According to PET-OMat-S (machine-learned potential), N substituting for C (5-fold site) in CaC2-III (C2/m) (1 in 16) has an energy of substitution of -1.64 eV. According to rVV10, Zr substituting for Ta (site 1 of 2) in MnTa2S4Se2 (P3m1) (1 in 8) (remark: not the ground state) has an energy of substitution of -0.73 eV. At the mBEEF level, a Br dopant on an O site (Br$_{O}$) (1-fold site) in V$_{2}$TiBaO$_{8}$ (P$\bar{3}$m1) (1/24 substitution) (remark: doubtful: it includes the strain energy of another functional's geometry) shows an energy of substitution of 2.34 eV. At the HSE06 level, Nb substituting for Ta in Ta3W2Mo3 (R-3m) (1 in 12) shows an energy of substitution of 0.13 eV. At the PBEsol level, a Ti dopant on a Fe site (Ti$_{Fe}$) in FeBe$_{12}$ (I4/mmm) (1/4 substitution) shows an energy of substitution of -0.62 eV. At the HSE06 level, Sb-site Ti in monoclinic Na2ScSbTe4 (P2/m, No. 10) (substituted fraction x = 1/4) shows an energy of substitution of -2.06 eV. According to rSCAN, Se substituting for O in Zr3O (R-3c) (1 in 8) (remark: doubtful: it includes the strain energy of another functional's geometry) has an energy of substitution of 4.89 eV. At the optB88-vdW level, an As dopant on a N site (As$_{N}$) (3-fold site) in hexagonal ditungsten trinitride (1/24 substitution) (remark: doubtful: it includes the strain energy of another functional's geometry) shows an energy of substitution of 0.30 eV.